Calculated properties

Formula; Space group; Method; Remark; Enthalpy of mixing ΔH_mix from the P-62m end members HfO and MnO [meV atom⁻¹]
hexagonal Mn2HfO3; #190; LDA; doubtful: it includes the strain energy of another functional's geometry; -275.2
Hf2MnO3; P-62c; LDA; doubtful: it includes the strain energy of another functional's geometry; -71.64